Calculated properties

PBEsol predicts that neutral niobium on the hafnium site (site 1 of 2) in TiHf2NbO8 (Cmm2) (24-atom cell, μi = μi(pure element)) has a defect formation energy of 2.50 eV.
optB86b-vdW predicts that a neutral Sc vacancy in ScRu2P2 (I4/mmm) (25-atom cell, from the pure elements) (remark: doubtful: it includes the strain energy of another functional's geometry) has a defect formation energy of 3.22 eV.
r2SCAN+SOC predicts that a neutral vacant strontium site (9-fold site) in BaSr3Pd (I4mm) (25-atom cell, μi = μi(pure element)) (remark: doubtful: it includes the strain energy of another functional's geometry) has a defect formation energy of 1.29 eV.
PBEsol predicts that neutral palladium on the antimony site in TiPd5Sb (P4/mmm) (28-atom cell, μi = μi(pure element)) has a defect formation energy of 0.62 eV.
MACE-MPA-0 (machine-learned potential) gives a neutral nickel interstitial in Rh2NiAl4 (R-3m) (28-atom cell, μi = μi(pure element)) a defect formation energy of -1.19 eV.
MACE-MPA-0 (machine-learned potential) gives a neutral vacant oxygen site (6-fold site) in LaCuO3 (Imma) (40-atom cell, μi = μi(pure element)) a defect formation energy of 1.39 eV.
r2SCAN gives neutral titanium on the aluminum site (next to 5 Al, 8 Co and 1 Ti) in TiCo5Al4 (P4/mmm) (40-atom cell, μi = μi(pure element)) (remark: doubtful: it includes the strain energy of another functional's geometry) a defect formation energy of -0.67 eV.
HSE06 gives neutral tellurium on the germanium site in AgCuHgGeTe4 (I-4) (32-atom cell, μi = μi(pure element)) (remark: doubtful: it includes the strain energy of another functional's geometry) a defect formation energy of 1.70 eV.
PET-MAD-S 1.6+D3(BJ) (machine-learned potential) gives a neutral vacant tellurium site (site 2 of 4) in Cd6SSeTe4 (Cm) (24-atom cell, μi = μi(pure element)) a defect formation energy of 2.92 eV.
PBEsol gives a neutral N vacancy in NbMo3C2N2 (P-6m2) (32-atom cell, from the pure elements) a defect formation energy of 3.32 eV.
PET-OMat-S (machine-learned potential) predicts that a neutral vacant yttrium site in La2YLu3O9 (P3m1) (60-atom cell, μi = μi(pure element)) has a defect formation energy of 11.89 eV.
PET-OMat-S (machine-learned potential) gives neutral phosphorus on the boron site (next to 4 P) in B6P3AsSb2 (Cm) (36-atom cell, μi = μi(pure element)) a defect formation energy of 1.87 eV.
MACE-MPA-0 (machine-learned potential) gives a neutral Mo vacancy in W3Mo (C2/m) (32-atom cell, Mo-rich) a defect formation energy of 3.25 eV.
r2SCAN+SOC predicts that neutral platinum on the palladium site (11-fold site) in Pt2Pd7 (P-62m) (27-atom simulation cell, Pd-rich chemical potentials) (remark: doubtful: it includes the strain energy of another functional's geometry) has a defect formation energy of -0.27 eV.
r2SCAN predicts that a neutral vacant gallium site in BaZn3Ga (I4mm) (25-atom cell, μi = μi(pure element)) has a defect formation energy of 0.95 eV.
PBEsol gives a neutral vacant silicon site (site 1 of 2) in SnSi2Ge3 (P-4m2) (24-atom cell, μi = μi(pure element)) a defect formation energy of 2.48 eV.